revPBE gives Rh (Fm-3m) an elastic modulus C44 of 177.4 GPa. Experimentally, it has a C44 of 184 GPa (fcc, 300 K). DFT (PBEsol) gives monoclinic ordered In0.5Al0.5N (Pm) (remark: doubtful) a conduction-band effective mass of 0.33 mₑ.